Simulation summary

## solid GeI4, molecular crystal, space group Pa-3, 8 formula units per primitive cell, hypothetical packing copied from the Si analogue
rev-vdW-DF2 results
remark: the crystal's vibrations may need more k-points
lowest optic mode frequency at the Brillouin-zone centre: 14 cm⁻¹